Computed values

LAK run on cubic Ga4As3N (Pm-3m) (remark: doubtful) finished: near-Fermi-level density of states (DOS, window half-width ≈ 0.2 eV) = 0.434 states/eV per atom
DD-r2SCANH run on tetragonal CsRbCa2P2 (P4mm) finished: theoretical lowest direct bandgap = 3.122 eV
HSE06 run on orthorhombic Ga4AlInN6 (Cmmm), -1.6% uniaxial strain parallel to [001] (remark: without LO-TO splitting) finished: ω_max(Γ) = 758 1/cm
LDA run on C2H6Mg (P21/c) (remark: doubtful: it includes the strain energy of another functional's geometry) finished: formation energy per atom = -0.11 eV per atom
r2SCAN run on Ir2CoPt (P4mm), spins up-up-down-down finished: total magnetic moment per atom = 0.00 μ_B/atom
r2SCAN run on tetragonal Na4TaNb3N8 (P-4) finished: electron effective mass m* = 0.65 m_0
HSE06 run on Ba2Fe2OSe2Cl2 (I4/mmm) finished: formation energy per atom = -1.80 eV per atom
HSE06+D3 run on triclinic C15H10O2 (P-1) finished: theoretical lowest direct bandgap = 2.568 eV, hole effective mass (harmonic mean over directions) = 2.379 m_0
HSE06+D3(BJ) run on Zr2NbSe2Te4 (P3m1) finished: near-Fermi-level density of states (DOS, window half-width ≈ 0.2 eV) = 0.276 states/eV per atom
rVV10 run on monoclinic HfZr2VTe8 (P2/m) finished: incompressibility = 32 GPa
LDA run on trigonal Ca2YTe3 (P-3m1) finished: near-Fermi-level density of states (DOS, window half-width ≈ 0.2 eV) = 0.297 states/eV per atom, Voigt–Reuss–Hill shear modulus = 32.01 GPa, polycrystalline Young's modulus (Hill) = 79.99 GPa, single-crystal elastic constant C11 = 93.82 GPa, single-crystal elastic constant C12 = 26.46 GPa, single-crystal elastic constant C13 = 38.96 GPa
BEEF-vdW run on monoclinic Sc3CoRh2Pt6 (C2/m), (001) in-plane biaxial strain of -3.6% finished: total magnetic moment per atom = 0.16 μ_B/atom